When an O atom (bonded to 1 Ga and 3 Zn; 3.11 Å from the defect) at an O vacancy holding one H (charge +1; as H on metal; the missing O was bonded to 1 Ga and 3 Zn; nearest metals Zn at 1.7 Å, Zn at 2.1 Å, Zn at 2.2 Å, Ga at 3.0 Å and Zn at 3.4 Å) in amorphous Ga-Zn-O with Ga:Zn = 1:5 is calculated with LAK on r2SCAN geometries (remark: such values missed their lab check; a learned potential made the glass), the ¹⁷O NMR quadrupolar coupling parameter C_Q is 2.04 MHz.
We ran LAK on r2SCAN geometries on an O atom (bonded to 2 Ga and 1 Zn at 1.79 to 2.01 Å) in amorphous Ga-Zn-O with Ga:Zn = 5:1 (undefected host, quenched structure no. 3) (remark: such values missed their lab check; a learned potential made the glass; the sign means little, as η is near 1) and found that its ¹⁷O NMR quadrupolar coupling parameter C_Q is 3.76 MHz.
We ran r2SCAN with semicore states on an O atom (bonded to 1 In and 2 Zn at 1.92 to 2.07 Å) in amorphous In-Ga-Zn-O (In:Ga:Zn = 1:1:4) (undefected host, quenched structure no. 6) (remark: such values missed their lab check; a learned potential made the glass; the sign means little, as η is near 1) and found that its ¹⁷O NMR quadrupolar coupling parameter C_Q is -2.82 MHz.
When an O atom (bonded to 1 In and 2 Ga; 2.80 Å from the defect) at interstitial H (charge -1; as H on metal; nearest metals Ga at 1.9 Å, In at 1.9 Å, Ga at 3.0 Å, Ga at 3.2 Å and Ga at 3.5 Å) in amorphous In-Ga-O with In:Ga = 1:5 is calculated with r2SCAN (remark: such values missed their lab check; a learned potential made the glass; usually not the lowest form at this charge), the ¹⁷O NMR quadrupolar coupling parameter C_Q is 5.67 MHz and the ηQ is 0.44.